According to r²SCAN+SOC, NaLiGaBr3 (P21/m) has a SOC-induced valence-band spin splitting of 0.00 meV, a valence-band spin-splitting strength α_v of 0.00 eV Å, a spin splitting Δ_CB of 0.00 meV and a conduction-band spin-splitting constant α of 0.00 eV Å.
According to r2SCAN, Ge1 Pt1 Sr1 (I41md, #109) has a G of 33.8 GPa, a modulus of elasticity of 89.1 GPa, a Poisson coefficient of 0.32, a ρ of 8.28 g/cc, a bulk modulus of 80.8 GPa and an A^U of 0.24.
According to r2SCAN, Al1 C1 La2 Y1 (P4/mmm, #123) has a worst-axis resistivity scaling figure of merit ρ_0 × λ of 56.5 ×10⁻¹⁶ Ω m².
According to r2SCAN, La2NiGeN (P21/m) has an elastic constant C44 of 51.1 GPa, an elastic constant C55 of 32.9 GPa, an elastic constant C66 of 40.0 GPa, an elastic constant C15 of 6.4 GPa, an elastic constant C25 of 5.3 GPa and an elastic constant C35 of -10.7 GPa.
At the HSE06 level, Tl2CuHgBr6 (C2/m) shows a largest sphere-integrated Cu moment magnitude of 0.54 μ_B.
According to r²SCAN+rVV10, C22H18Cu4I4N4S2 (P-1, #2) has a n(N 2p) per atom summed over filled states of 3.3, an occupied N 2p band center relative to the valence band maximum of -5.35 eV, a n(H 1s) per atom summed over filled states of 0.7, an occupied H 1s band center relative to the valence band maximum of -6.94 eV, a n(Cu 3d) per atom summed over filled states of 9.8 and an occupied Cu 3d band center relative to the valence band maximum of -1.57 eV.
At the r2SCAN level, TlAgPuS3 (Cmcm) shows a magnetic moment per atom of 0.67 Bohr magnetons per atom.
At the r²SCAN+rVV10 level, C14H6S4 (C2/c, #15) shows a ΔE_hull of 196 meV/atom, an atomisation energy per atom of 5.48 eV atom⁻¹ and a ρ of 1.73 g/cc.
According to r2SCAN, N1 Pt1 Ti3 (Cmcm, #63) has an interband part of Im ε(ω) at a photon energy of 3 eV of 13 and an interband part of Im ε(ω) at a photon energy of 5 eV of 10.
According to r²SCAN+rVV10, F1 Mn1 Se1 (P3m1, #156) has a volume dependence of the magnetic moment, ∂ln m/∂ln V of 0.12 and a bulk modulus of 29.6 GPa.
According to r2SCAN, Mg2IrAl3 (R-3m) has an unscreened Drude plasma energy of 4.79 eV, a smallest principal Drude plasma energy ħω_p of 4.73 eV, a lowest-energy plasmon of 16.71 eV, a plasmonic FOM (−Re ε/Im ε) at 633 nm of 0.27, an absorptance averaged over the solar spectrum in the opaque limit of 37 % and a visible light transmittance of a 10 nm film of 20 %.
At the r2SCAN level, ThCr2Si2-type BaRh2As2 shows a L* of 69, a CIE a* of 2, a CIE 1976 b* coordinate of 2 and a CIE 1976 a,b chroma of 3.
At the r2SCAN level, Ru4Al3Si (P4/mmm) shows a D(E_F) of 0.62 per eV per atom.
At the r2SCAN level, DyOs2Si2 (I4/mmm) shows an elastic constant C11 of 302 GPa, an elastic constant C12 of 109 GPa, an elastic constant C13 of 133 GPa, an elastic constant C33 of 268 GPa, an elastic constant C44 of 90.9 GPa and an elastic constant C66 of 120 GPa.
At the r2SCAN level, Na1 Nb1 O3 (Pm-3m, #221) shows an energy offset between the first and second valence bands of 0.00 eV.
According to r2SCAN, Fe2Pd6Ag (C2/m) has a Fe–Fe nearest-neighbor distance of 2.53 Å, a shortest Fe–Pd bond length of 2.60 Å and a shortest Pd–Ag bond length of 2.78 Å.